First-principles data

Cl₆LiScV in P3̄1c, trigonal by r²SCAN+U shifted to the HSE06 gap -> long-wavelength refractive index 1.84, ion-clamped dielectric constant 3.39, n(589 nm) 1.88, zero-frequency electronic birefringence Δn(0) 0.046, birefringence Δn at 589 nm 0.061, Abbe number (νd) 23
CaCoGeO4 in Pnma by r²SCAN+U shifted to the HSE06 gap -> long-wavelength refractive index 1.79, ion-clamped dielectric constant 3.22, n(589 nm) 1.82, zero-frequency electronic birefringence Δn(0) 0.064, birefringence Δn at 589 nm 0.069, Abbe number (νd) 42